First-principles data

## CuAu-ordered Ga0.5Al0.5As, substitutional oxygen impurity at the arsenic site, alloy with ordered site occupancies
DFT-r2SCAN results
d_min(O–Al), q = +1: 1.76 Å
Δr(O) from the lattice site, q = +1: 0.67 Å
d_min(O–Al), q = -1: 1.74 Å
Δr(O) from the lattice site, q = -1: 1.07 Å

## monoclinic ordered Ga0.125Al0.875N (No. 8), substitutional oxygen impurity at the nitrogen site, ordered alloy, Wyckoff 4b, NN: 3 Al + 1 Ga, d_avg = 1.90 Å
DFT-HSE06 results
d_min(O–Al), q = +1: 1.93 Å
Δr(O) from the lattice site, q = +1: 0.03 Å
d_min(O–Al), q = -1: 1.76 Å
Δr(O) from the lattice site, q = -1: 0.83 Å

## monoclinic ordered Sc0.125Al0.875N (No. 8), substitutional oxygen impurity at the nitrogen site, ordered alloy, substitution at a 2a site surrounded by 3 aluminum and 1 scandium atoms, on average 1.92 Å away
DD-RSH-CAM results
d_min(O–Al), q = +1: 1.92 Å
Δr(O) from the lattice site, q = +1: 0.05 Å
d_min(O–Al), q = 0: 1.83 Å
Δr(O) from the lattice site, q = 0: 0.22 Å
d_min(O–Al), q = -1: 1.74 Å
Δr(O) from the lattice site, q = -1: 0.96 Å